Calculated properties

r2SCAN gives the Zr_In defect in thortveitite-type In2Ge2O7 (C2/m, No. 12) (substituted fraction x = 1/6) (remark: doubtful) a substitution energy of -4.02 eV. PET-MAD-S 1.6+D3(BJ) (machine-learned potential) gives a sheet of rhombohedral CrS2 (R3m, No. 160) (4 layers thick) a cleavage energy of 0.43 J/m². r2SCAN predicts that orthorhombic TaNbW2Co12 (Fmm2, No. 42) has a density of states within about 0.4 eV of the Fermi level of 0.823 states/eV per atom, a spin polarisation near the Fermi level of -42.59 % and a largest spin moment on one atom of 1.325 μB. MACE-MPA-0 (machine-learned potential) gives Ti2Au3 (P4/nmm) a lowest optical phonon at the zone centre (negative if imaginary) of 49.73 cm⁻¹.